Computed values

Crystal	Symmetry	Functional	Height above the crystal of the lowest other structure that a search finds, as a learned potential, and not DFT, relaxes both [meV per atom]
triclinic Zn2FeWO6	P1, #1	a learned potential	-5
monoclinic Li3DyS3	Pm, #6	a learned potential	-20
orthorhombic Cs2AgCl4	Cmce, #64	a learned potential	6